We ran HSE06 on cubic La₄Po₃Te (space group Pm-3m) and found that its bulk modulus is 55 GPa.
We ran PBEsol on tetragonal NpPd₂Ge₂ (100) (space group I4/mmm) (6.2 Å slab) and found that its surface energy is 1.53 J/m2.
When hexagonal Sr₂Cu₃Al₆ (10-10) (space group P-62m) (13.4 Å slab) is calculated with HSEsol+SOC, the work function is 2.95 eV.
When a Sb-for-Sn substitution (11-fold site) in tetragonal LaRhSn₅ (space group P4/mmm) (substitution level 1/20) is calculated with rev-vdW-DF2 (remark: doubtful: it includes the strain energy of another functional's geometry), the substitution energy is 0.26 eV.